Simulation summary

HSE06 gives CdZn2In2O6 (R3m) an E_f of -1.41 eV/atom. Measurements on SiO2 (P3221) find a formation enthalpy of -910.94 kJ/mol, or -3.1471 eV/atom (alpha, 298 K). r²SCAN+rVV10 predicts that α-quartz SiO2 (remark: doubtful: it includes the strain energy of another functional's geometry) has an E_f of -3.09 eV/atom.